Simulation summary

ordered Mg0.5Zn0.5Te [P-4m2], superlattice with a 3 + 3 repeat by PET-OMAD-S (machine-learned potential) → volume 31 Å³/atom
ZrSrBaS4 [P2_1/m] by MACE-MPA-0 (machine-learned potential) → volume 30 Å³/atom